Simulation summary

Si3Ge (P-4m2) with As on 0.694% of the Si sites (2.5×10²⁰ cm⁻³), ordered alloy, periodic array of neutral dopants, site beside 2 Si and 2 Ge, at the undoped r2SCAN lattice, site symmetry mm2, no spin-orbit coupling | TASK on r2SCAN geometries (remark: the same calculation in HSE06 missed its lab check; another form is close in energy, and other methods may prefer it) | calculated Eg(doped) − Eg(undoped), taken between host-like band edges -0.016 eV